crystal  space group  method  result
Ir$_{4}$Sc$_{3}$Ti  P4/mmm, #123  DFT-r2SCAN  electronic density of states near the Fermi level (within about 0.2 eV) 0.401 states/eV per atom
CuRu$_{2}$  I4/mmm, #139  WC  electronic density of states near the Fermi level (within about 0.2 eV) 0.746 states/eV per atom; mean Fermi velocity ⟨v$_{F}$⟩ 4.961 10⁵ m/s